Calculated properties

TlF3 (Pnma) / r²SCAN / energy separation ΔE to the next valence band: 0.00 eV
C22H22Cl2S2 (P-1) / r2SCAN+rVV10 / electric field gradient (EFG) V_zz at sulfur nuclei: 16.8 ×10²¹ V/m² / EFG asymmetry (S): 0.77 / S quadrupolar coupling magnitude: 28.2 MHz / highest zero-field quadrupole resonance frequency of the S nuclei: 15.4 MHz / electric field gradient (EFG) V_zz at chlorine nuclei: 35.1 ×10²¹ V/m² / EFG asymmetry (Cl): 0.13
Cs6H3IBr2 (C2/m) / r2SCAN+rVV10 / Bader partial charge averaged over Cs sites: 0.79 e / Bader partial charge averaged over H sites: -0.77 e / Bader partial charge averaged over I sites: -0.79 e / Bader partial charge averaged over Br sites: -0.83 e
Pd5Mg2As (Pbam) / r²SCAN / E_f: -0.61 eV per atom